Computed values

isolated neutral H–V diatomic system, most stable electronic state found, E = 0 for the dissociated atoms by scalar-relativistic PBE0 (remark: not checked against measurements) -> E_int at R = 0.25 Å 380.2 eV, E_int at R = 0.3 Å 258.4 eV, E_int at R = 0.35 Å 179.3 eV, E_int at R = 0.4 Å 126.6 eV, E_int at R = 0.45 Å 90.97 eV, E_int at R = 0.5 Å 66.52 eV